formula & space group & functional & remark & energy of mixing from GeSi5 and CSi5 in the C2/m structure [meV/atom] \\
\hline
GeCSi10 & Cm & DFT (r2SCAN) & doubtful: it includes the strain energy of another functional's geometry & -2.146 \\